Within MACE-MPA-0 (machine-learned potential), Mg4Pt2Ga3 (C2/m) (remark: without LO-TO splitting) is found to have a highest phonon wavenumber at q = 0 (without LO–TO splitting) of 289 cm-1. The (010) facet of GeSi3C3Sn (No. 38) (17.2 Å thin film) was studied in r2SCAN, where its surface energy per unit area equals 1.5 J/m2. Within r2SCAN, Sr4MgZn3 (No. 25) is found to have an electronic DOS in a window of about ±0.4 eV centered on the Fermi energy of 0.846 states/eV per atom. The (010) surface of SrAg2GaSn (Imm2) (9.0 Å film) was studied in LDA (remark: doubtful: it includes the strain energy of another functional's geometry), where its surface energy per unit area equals 0.9 J/m2. The (10-10) facet of Ni3Au2CuSn6 (No. 164) (10.6 Å thin film) was studied in HSE06, where its work function φ equals 4.4 eV. Within PBEsol, Pd substituting for Nb in fergusonite YNbO4 (C2/c) (1 in 8) is found to have a net spin magnetisation per cell of 1 μB and a maximum local spin moment of 0.289 μB. Neutral antisite zirconium on the tin sublattice (ZrSn) in Ba2ZrSnO6 (No. 225) (40-atom supercell, referenced to the pure elements) was studied in rev-vdW-DF2 (remark: doubtful: it includes the strain energy of another functional's geometry), where its ΔEf equals -5.7 eV. The (100) surface of Mn2FeNi (I-4m2) (7.0 Å film) was studied in PBEsol (remark: doubtful), where its electronic DOS in a window of about ±0.2 eV centered on the Fermi energy equals 1.348 states/eV per atom, its DOS spin polarization near EF equals -16.09 % and its maximum local spin moment equals 3.199 μB. The (100) surface of MgAuZn2 (I-4m2) (10.1 Å film) was studied in AM05, where its surface energy per unit area equals 1.3 J/m2. Within r2SCAN, the (110) facet of Pt3Sn2 (No. 62) (8.9 Å thin film) is found to have an electronic DOS in a window of about ±0.2 eV centered on the Fermi energy of 0.491 states/eV per atom. VWGe4 (C2/m) was studied in PET-MAD-S 1.6 (machine-learned potential), where its E_form equals 0.0 eV atom⁻¹. Within r2SCAN, TaPd9Zn2 (No. 123) is found to have a cell parameter a of 3.898 Å and a unit-cell parameter c of 11.68 Å. A15 Mo3Ge (Pm-3n) was studied in PBEsol+DMFT, where its largest local d moment surviving at long times in the paramagnet equals 0.070 μB and its maximum instantaneous local moment of a d shell equals 1.747 μB. Within HSE06, MnFe5GeGa (No. 38) is found to have a calculated band gap of 0.0 eV. The (100) facet of Y2MnAsO8 (No. 119) (3.5 Å thin film) was studied in HSE06, where its ionisation energy equals 7.3 eV. Within PBEsol, LiPoO2Br (P21/m) is found to have an E_form of -1.3 eV atom⁻¹. The (11-20) facet of MgCd2ZnSe4 (No. 156) (10.5 Å thin film) was studied in r2SCAN, where its ionisation energy equals 6.1 eV. Y3CoTe (No. 11) was studied in r2SCAN, where its volume per atom equals 26 Å^3/atom. Within PBEsol, a (110) film of Li2CdSb (about 7 Å thick) is found to have a work function φ of 3.9 eV. Neutral antisite silver on the germanium sublattice (AgGe) in AgInGeO4 (No. 82) (28-atom host supercell) was studied in HSE06, where its calculated largest Eg near the Fermi energy equals 1.509 eV and its calculated occupied-unoccupied gap equals 0.000 eV. Within PET-MAD-S 1.6 (machine-learned potential), SrMg2Zn2 (No. 139) is found to have a C44 of 26.56 GPa and a Poisson's ratio (Voigt–Reuss–Hill average) of 0.308. Ga2S3 (Cmc21) was studied in LDA (remark: doubtful: it includes the strain energy of another functional's geometry), where its E_form equals -0.7 eV atom⁻¹. Measurements on Ga2S3 (Cc) find a formation enthalpy of -122.8 kcal/mol (298 K). LuAl3C3 (P63/mmc) was studied in HSE12, where its calculated largest Eg near the Fermi energy equals 0.950 eV and its calculated occupied-unoccupied gap equals 0.950 eV. Within r2SCAN, the (010) surface of AgHg2InS4 (Cm) (4.1 Å film) is found to have an E_vac − E_CBM of 3.9 eV.